DFT results

rhombohedral SrBiO3 (11-20) surface [R3, #146], outermost layer 2 O, subsurface O, from the bulk band edges by DFT-HSE06 → electron affinity 3.01 eV
MgZnMnF6 [P-31c], (10-10) surface, ending in ZnF2 (out of MgZnF4) over MgF2 (out of MgZnF4) and Mn2F4, from the bulk band edges by r2SCAN+U → electron affinity 2.35 eV
monoclinic nickel metavanadate (110) surface [C2/c, #15], outermost layer O (out of VO2), subsurface VO (out of VO2) and O, from the bulk band edges by r2SCAN+U → electron affinity 5.94 eV
monoclinic zinc oxalate (011) surface [P2_1/c, #14], outermost layer O, subsurface O and C, from the bulk band edges by DFT-r2SCAN → electron affinity 4.12 eV
monoclinic C10H8O6Zn (010) surface [C2/c, #15], outermost layer 2 H, subsurface 2 O, from the bulk band edges by DFT-HSE06 → electron affinity 3.05 eV
tetragonal MgP2 (101) surface [P4_32_12, #96], outermost layer MgP, subsurface P, from the bulk band edges by DFT-r2SCAN → electron affinity 3.67 eV
monoclinic Cu3PSe3S (001) surface [Cm, #8], outermost layer half a plane of Cu, subsurface Se, from the bulk band edges by DFT-HSE06 → electron affinity 4.00 eV
orthorhombic lithium tantalate (001) surface [Pnma, #62], outermost layer O (out of 3 O), subsurface half a plane of Li, Ta, 3 O, 2 O (out of 3 O) and Ta, from the bulk band edges by DFT-HSE06 → electron affinity 5.41 eV
tetragonal AgIn3P2Se2 (001) surface [P-4m2, #115], outermost layer half a plane of Ag, subsurface Se, from the bulk band edges by r2SCAN+rVV10 → electron affinity 4.78 eV
monoclinic double perovskite strontium yttrium niobate (001) surface, outermost layer 2 O, subsurface YNb, from the bulk band edges by DFT-HSE06 → electron affinity 1.69 eV
orthorhombic La2BiCuS5 (100) surface [Pnma, #62], outermost layer S, subsurface Bi, from the bulk band edges by DFT-r2SCAN → electron affinity 3.87 eV
La2Mn2O3Se2 [I4/mmm], (101) surface, ending in La over O, from the bulk band edges by DFT-r2SCAN → electron affinity 1.58 eV
rhombohedral Sb2Te3 [R-3m], (01-18) surface, ending in Te over Sb, from the bulk band edges by r2SCAN+rVV10 → electron affinity 4.29 eV
BaTe [Pm-3m], (321) surface, ending in BaTe over BaTe, from the bulk band edges by r2SCAN+rVV10 → electron affinity 2.86 eV; vs experiment: BaTe (cubic, Fm-3m): electron affinity 1.43 eV (298 K)
2H-AgCoO2 [P63/mmc], (10-11) surface, ending in half a plane of Co over O, from the bulk band edges by DFT-HSE06 → electron affinity 2.90 eV
stibnite Sb2S3 [Pnma], (201) surface, ending in half a plane of S over S (out of SbS), Sb (out of SbS), Sb and S, from the bulk band edges by DFT-HSE06 → electron affinity 4.27 eV
scrutinyite-type tin dioxide (110) surface, outermost layer O, subsurface Sn, from the bulk band edges by DFT-r2SCAN → electron affinity 5.91 eV; vs experiment: SnO2 (P42/mnm): electron affinity 4.9 eV
tetragonal ordered Sr0.8Ca0.2Te (001) surface [I4/mmm, #139], outermost layer SrTe, subsurface SrTe and CaTe, from the bulk band edges by DFT-HSE06 → electron affinity 2.46 eV
α-rhombohedral boron (0001) surface, outermost layer B, subsurface B and B, from the bulk band edges by DFT-r2SCAN → electron affinity 4.23 eV
monoclinic silver vanadium phosphorus oxide (100) surface [C2/m, #12], outermost layer O, subsurface O, from the bulk band edges by DFT-HSE06 → electron affinity 4.92 eV
double perovskite barium yttrium tantalate (100) surface [Fm-3m, #225], outermost layer O, subsurface 2 Ba, from the bulk band edges by DFT-HSE06 → electron affinity -0.01 eV
rhombohedral Ba3SrIrO6 (10-11) surface [R-3c, #167], outermost layer O, subsurface BaSr, from the bulk band edges by DFT-r2SCAN → electron affinity 1.79 eV
triclinic KAlAs2O7 (1-10) surface [P-1, #2], outermost layer 2 O, subsurface 2 O and Al, from the bulk band edges by DFT-HSE06 → electron affinity 3.25 eV
monoclinic Ba2Sc2(B2O5)(BO3)2 (001) surface [C2/c, #15], outermost layer half a plane of Sc2O2, subsurface O, from the bulk band edges by DFT-r2SCAN → electron affinity 1.40 eV